First-principles data

compound	space group	system	theory	result
TaCrMoC₃	P3m1	+1% biaxial strain parallel to (0001)	DFT (PBEsol)	average DOS within approximately ±0.2 eV of the Fermi level 0.455 states/eV per atom; spin polarization near the Fermi level -4.06 %; maximum atom-resolved spin moment 1.766 μ_B
RbWP₂F	P4/mmm	-	PET-MAD-S 1.6 (machine-learned potential)	lowest q = 0 optical phonon frequency ν_opt (minus sign if imaginary) -69.98 cm-1
Janus SnSSe	P3m1	-	optB88-vdW	atomic volume 25.0 A^3/atom
scandium aluminate (ScAlO₃)	R3c	+1.6% biaxial strain parallel to (0001)	DFT (PBEsol)	lattice strain perpendicular to the (0001) planes -1.218 %